SiO2 on Si(001), Si dangling bond (backed by three Si, a model of the Pb1 centre) near the interface, 0.6 Å into the Si from interface 2, total charge 0, reaction: Si-H + NH3 → Si-NH2 + H2 by HSE06 (remark: one path at one site in one model; an end point may not be fully relaxed; more than one step, with one saddle converged; not checked against measurements) -> E_TS − E_FS 1.52 eV
GaAs in F-43m, (111) CTB, rotational twin, 2% biaxial compressive strain in-plane by PBEsol on r2SCAN geometries (remark: not checked against measurements) -> fault energy per unit area 15.4 mJ/m²
the reaction C6H6* + O* → cyclo[CCHCHCHCHCH]* + OH* on W(110) by harmonic transition-state theory on optB88-vdW//rev-vdW-DF2 (remark: the same calculation in rev-vdW-DF2 missed its lab check on barriers) -> log10 of the forward rate coefficient in s⁻¹ per surface site at 200 °C, for unit coverages of the reactants -2.5, log10 of the forward rate coefficient in s⁻¹ per surface site at 300 °C, for unit coverages of the reactants 0.2, log10 of the forward rate coefficient in s⁻¹ per surface site at 400 °C, for unit coverages of the reactants 2.0, log10 of the backward rate constant in site⁻¹ s⁻¹ at 300 °C and unit coverages 10.8
SiO2(101) surface (α-cristobalite) bearing 4.9 OH/nm² as single silanols, reaction Hf-O-H* + TiCl4 → Hf-O-TiCl3* + HCl (next cycle's ligand exchange; following O-H* + HfCl4 → O-HfCl3* + HCl and then O-HfCl3* + H2O → O-HfCl2(OH)* + HCl and then O-HfCl2(OH)* + H2O → O-HfCl(OH)2* + HCl and then O-HfCl(OH)2* + H2O → O-Hf(OH)3* + HCl; the grafted Hf is bonded to one O and one OH of the surface), 1.63 nm² simulation cell by transition-state theory on HSE06-D3(BJ)//r2SCAN+rVV10 (remark: r2SCAN+rVV10 missed its lab check on barriers; a lower path may exist; other bonds change too; the products lie above the transition state) -> log10(rate/s⁻¹) per free site from the gas at 1 Torr, 200 °C 4.5, log10(rate/s⁻¹) per free site from the gas at 1 Torr, 300 °C 3.9, log10(rate/s⁻¹) per free site from the gas at 1 Torr, 400 °C 3.5
CoH(PF3)(ads) → CoH(ads) + PF3(ads) on mixed-terminated (Co/Si) CoSi(100) by RPBE//rev-vdW-DF2 (remark: this method puts whole depositions too far uphill) -> surface reaction energy ΔE, each adsorbate in its own cell -0.04 eV
gas-phase reaction Si2H6 → SiH4 + SiH2 by transition-state theory on ωB97M(2)//ωB97M-V with Lindemann falloff (remark: the same calculation in ωB97M-V missed its lab check on main-group rates; the saddle lies below the separated products) -> upper-limit log10 k (k in s⁻¹) at 300 °C with 100 Pa of N2 as bath gas -4.1
F-transfer step from adsorbed SiF3 to the Mo(321) surface, SiF3* → SiF2* + F* by RPBE//rev-vdW-DF2 -> E_TS − E_IS, with the adsorbed reactant as initial state 0.19 eV
Ce-doped monoclinic HfO2 (P21/c) with 12.5% of the cations substituted and the dopants clustered on neighboring sites, supercell of Hf28Ce4O64, σ_ij = 0 for all components by r2SCAN -> mean static dielectric constant at fixed strain 19.9, smallest principal component of the clamped static dielectric tensor 16.9, intermediate principal value of the clamped static dielectric tensor 20.2, largest principal low-frequency dielectric constant, clamped (fixed strain) 22.7
gaseous Zn(NHtBu)2, name: bis(tert-butylamido)zinc by r2SCAN-D4//ωB97X-D3(BJ) (remark: not checked against measurements) -> vertical ionization potential 7.26 eV, adiabatic IE 7.01 eV
initially clean Ag(100) after adsorption of 3.0 Cl atoms per nm², in-plane supercell area: 1.33 nm2 by RPBE//r2SCAN+rVV10 (remark: r2SCAN+rVV10 missed its lab check on level shifts) -> E_vac − E_F 4.98 eV, ΔWF vs. unmodified surface 0.93 eV
gaseous CHF2OCH3, name: difluoromethyl methyl ether by ωB97M-V//ωB97X-D3(BJ) (remark: not checked against measurements; the ion is at best metastable) -> adiabatic electron affinity for forming the anion as weakly bound fragments -0.06 eV
beryllium–cadmium neutral-atom pair in isolation, lowest state found, referenced to the free atoms by scalar-relativistic PBE0 (remark: not checked against measurements) -> interaction energy ΔE_int at 0.4 Å 776.0 eV, interaction energy ΔE_int at 0.45 Å 566.6 eV, interaction energy ΔE_int at 0.5 Å 426.0 eV, interaction energy ΔE_int at 0.6 Å 255.5 eV, interaction energy ΔE_int at 0.7 Å 156.9 eV, interaction energy ΔE_int at 0.8 Å 95.89 eV